Simulation summary

Task: estimate the r2SCAN+rVV10 result for a free-standing (110) film of 8 cation layers cut from polar orthorhombic (Pca21) Hf0.5Zr0.5O2 (polar axis c, Hf and Zr in alternate planes, with 2 H2O taken up on each face per 37 Å² cell) (remark: not checked against measurements; sensitive to the arrangement of H).
Answer: mean bond length in cation layer 7 (counted from the face with the higher vacuum level) 2.128 Å and mean bond length in cation layer 8 (counted from the face with the higher vacuum level) 2.099 Å